Compound	Symmetry	Functional	Remark	Formation energy per atom [eV per atom]
HfMoAs	P$\bar{6}$2m	WC	doubtful: it includes the strain energy of another functional's geometry	-0.68